First-principles data

With MACE-MPA-0 (machine-learned potential), we obtain for ordered Ta0.5Nb0.5Mo (space group P2/m) an E_f of -0.08 eV/atom.
With PET-OMat-S (machine-learned potential), we obtain for Na2ZnGe (space group F-43m) an E_f of -0.03 eV/atom.
With PET-MAD-S 1.6 (machine-learned potential), we obtain for LaRuSi (space group P4/nmm) an E_f of -0.83 eV/atom.
With r2SCAN+rVV10, we obtain for LuAsO4 (space group I41/amd) (remark: doubtful: it includes the strain energy of another functional's geometry) an E_f of -2.66 eV/atom.
With DFT (LDA), we obtain for TiSi3C4 (space group P-4m2) (remark: doubtful: it includes the strain energy of another functional's geometry) an E_f of -0.15 eV/atom.
With DFT-PBE, we obtain for TiIrCoAl (space group P4mm) an E_f of -0.73 eV/atom.
With SCAN, we obtain for AlB3P4 (space group P-43m) (remark: doubtful: it includes the strain energy of another functional's geometry) an E_f of -0.29 eV/atom.
Calculations on Na3ScIn2S6 (space group C2/m) with PET-OMAD-S (machine-learned potential) yield an E_f of -1.19 eV/atom.
With WC, we obtain for LiAlGe (space group P4/nmm) an E_f of -0.26 eV/atom.
With DFT-r2SCAN, we obtain for TiWN2 (space group P-6m2) an E_f of -1.16 eV/atom.
With DFT-PBE, we obtain for Ru2RhAg (space group P3m1) an E_f of 0.19 eV/atom.
With DFT-PBEsol, we obtain for In2AlSbAs2 (space group I-4m2) an E_f of -0.19 eV/atom.
Calculations on LaRh2B2C (space group I4/mmm) with WC (remark: doubtful: it includes the strain energy of another functional's geometry) yield an E_f of -0.60 eV/atom.
Calculations on SrAg2Si2 (space group I4/mmm) with DFT-r2SCAN yield an E_f of -0.31 eV/atom.
Calculations on Ti2NbCN2 (space group I4/mmm) with DFT-PBEsol yield an E_f of -1.45 eV/atom.
Calculations on Al3BN2P2 (space group P-4m2) with DFT-PBEsol yield an E_f of -0.78 eV/atom.
Calculations on TiSiC2 (space group P-4m2) with PET-OMat-S (machine-learned potential) yield an E_f of -0.04 eV/atom.
Calculations on MgZn2Se2Te (space group P3m1) with DFT-PBE yield an E_f of -0.78 eV/atom.
Calculations on Sr4S3O (space group Pm-3m) with DFT-PBE yield an E_f of -2.15 eV/atom.
With DFT-r2SCAN, we obtain for Au2CuIn (space group P-6m2) an E_f of 0.03 eV/atom.
Calculations on SnO2 (space group I-42d) with MACE-MPA-0 (machine-learned potential) yield an E_f of -1.49 eV/atom. Experiment gives SnO2 (P42/mnm) a formation enthalpy of -577.6 kJ/mol (298 K).
Calculations on RhPtIr2 (space group P4/mmm) with PET-OMat-S (machine-learned potential) yield an E_f of 0.24 eV/atom.
Calculations on NbSiC (space group P4/nmm) with LAK (remark: doubtful: it includes the strain energy of another functional's geometry) yield an E_f of -0.04 eV/atom.
With DFT-PBEsol, we obtain for LiMgPdSn (space group F-43m) an E_f of -0.62 eV/atom.
Calculations on rock-salt TiC (space group Fm-3m) with PET-OMat-S (machine-learned potential) yield an E_f of -0.87 eV/atom. In the lab, TiC (Fm-3m) shows a formation enthalpy of -184.5 kJ/mol (298 K).
With LAK, we obtain for InGaSbP3 (space group P3m1) (remark: doubtful: it includes the strain energy of another functional's geometry) an E_f of -0.04 eV/atom.
Calculations on antiperovskite La3InN (space group Pm-3m) with RPBE yield an E_f of -0.89 eV/atom.
Calculations on CdPbSnSe3 (space group P3m1) with PET-OMAD-S (machine-learned potential) yield an E_f of -0.48 eV/atom.
Calculations on Hf2CN (space group P-3m1) with DFT-PBEsol yield an E_f of -1.31 eV/atom.
With DFT (LDA), we obtain for ScAlGaN3 (space group P3m1) an E_f of -1.37 eV/atom.
With DFT-PBEsol, we obtain for Mg2SnSSe2 (space group I4mm) an E_f of -0.95 eV/atom.
Calculations on InAl2P2As (space group I-4m2) with revTPSS yield an E_f of -0.39 eV/atom.